First-principles data

formula & space group & system & theory & remark & result \\
\hline
hexagonal zirconium diboride (ZrB2) & P6/mmm, no. 191 & W_{i} diffusion & r2SCAN & not checked against measurements; a lower path may be missing & barrier to migration parallel to the (001) plane 2.31 eV; upper limit on the migration energy for diffusion in all three dimensions 2.51 eV; direct interstitial hopping barrier (no intermediate substitutional configuration) 2.09 eV \\
reaction MoBr4(g) + N2H4(g) → Mo(s) + N2(g) + 4 HBr(g) & - & - & rev-vdW-DF2 & this method missed its lab check, putting depositions too far uphill & ΔEel for the reaction 0.61 eV; reaction free energy ΔG(T = 200 °C, pi = 1 bar for each gas) -1.71 eV; reaction free energy ΔG(T = 300 °C, pi = 1 bar for each gas) -2.08 eV; reaction free energy ΔG(T = 400 °C, pi = 1 bar for each gas) -2.46 eV \\